Simulation summary

Q: What does OFR2 give for BaLiN (I4mm, No. 107)?
A: The ΔE_f is -0.04 eV atom⁻¹.

Task: estimate the DFT (r2SCAN) result for Nb3Mo4 (R-3m).
Answer: ΔE_f -0.13 eV atom⁻¹

Q: What does HSE12s give for ordered Sr2In0.5Ga2.5Si (Imm2, No. 44) (keeping the Ba4InGa5Si2 lattice)?
A: The calculated electronic band gap is 0.00 eV.

Task: estimate the DFT (r2SCAN) result for hexagonal MnCoGe (uniaxial strain ∥ [11-20]: +3%) (remark: without LO-TO splitting).
Answer: highest optical phonon frequency at Γ 304 1/cm

Task: estimate the WC result for Au3Sn4 (C2/m, No. 12).
Answer: calculated electronic band gap 0.00 eV

Q: What does r²SCAN+D3(BJ)-ATM give for MgY2Al7 (P-4m2, No. 115)?
A: The average volume per atom is 20.1 Å³ per atom.

Q: What does WC give for TiSi2C3 (P3m1, No. 156)?
A: The calculated electronic band gap is 1.21 eV.

Task: estimate the DFT (PBEsol) result for CdAu2Sn (Pm, No. 6).
Answer: polycrystalline Poisson's ratio ν (Hill average) 0.395, polycrystalline longitudinal sound velocity 3.074 km s⁻¹, v_t (polycrystal) 1.280 km s⁻¹ and Debye temperature (elastic) 158.1 K

Task: estimate the PBEsol+SOC result for Cr2MoVN4 (P3m1).
Answer: density of electronic states g(E) within roughly 0.2 eV on either side of the Fermi level 0.558 states/eV per atom

Task: estimate the DFT (PBEsol) result for K2Ti2O5 (C2/m).
Answer: calculated smallest direct gap 3.336 eV

Task: estimate the hybrid DFT (HSE06) result for ordered ZrGe0.5Sn0.5O4 (I-4, No. 82).
Answer: calculated smallest direct gap 5.451 eV

Q: What does SevenNet-0 (machine-learned potential) give for Ta2NbPt (Fm-3m, No. 225)?
A: The polycrystalline longitudinal sound velocity is 3.881 km s⁻¹, the v_t (polycrystal) is 1.002 km s⁻¹ and the Debye temperature (elastic) is 131.6 K.

Task: estimate the DD-r²SCANH result for CaMnBr6 (C2, No. 5).
Answer: total magnetic moment per atom 0.38 μB per atom

Q: What does PET-OMat-S (machine-learned potential) give for Al4N3P (Cm, No. 8)?
A: The ΔE_f is -0.98 eV atom⁻¹.

Task: estimate the DFT (PBEsol) result for TaN (P-62m, No. 189).
Answer: density of electronic states g(E) within roughly 0.4 eV on either side of the Fermi level 0.120 states/eV per atom

Q: What does DFT (PBEsol) give for CaPdF6 (Fm-3m, No. 225)?
A: The ΔE_f is -2.30 eV atom⁻¹.

Q: What does PBEsol+SOC give for KGaGeS4 (I-4, No. 82)?
A: The hole effective mass (harmonic mean over directions) is 1.958 m0.

Task: estimate the r²SCAN-L result for CoPtSi4 (P4/mmm, No. 123) (remark: doubtful: the cell and its end members may not have kept one structure).
Answer: mixing energy relative to CoSi2 and PtSi2 in the Fm-3m structure -16.49 meV/atom

Q: What does DFT (LDA) give for CsK2Cl3 (P-3m1, No. 164) (keeping the CsK2Br3 lattice)?
A: The calculated electronic band gap is 4.15 eV.

Task: estimate the DFT (PBEsol) result for MgZn2SSe2 (Cmc21).
Answer: hole effective mass (harmonic mean over directions) 0.394 m0, modulus of rigidity (Hill average) 23.36 GPa, polycrystalline Young's modulus (Hill) 62.28 GPa, polycrystalline Poisson's ratio ν (Hill average) 0.333 and polycrystalline longitudinal sound velocity 4.685 km s⁻¹

Q: What does mBEEF give for MoP2 (Fd-3m, No. 227)?
A: The density of electronic states g(E) within roughly 0.2 eV on either side of the Fermi level is 0.632 states/eV per atom.

Task: estimate the PET-MAD-S 1.6 (machine-learned potential) result for FrLi3S2 (P-3m1, No. 164).
Answer: incompressibility 7 GPa

Q: What does DFT (PBEsol) give for ordered Mg0.75Hg0.25Se (P-43m, No. 215)?
A: The electron effective mass m* is 0.13 m0.

Q: What does hybrid DFT (HSE06) give for RhAl4 (R-3m, No. 166)?
A: The average volume per atom is 15.6 Å³ per atom.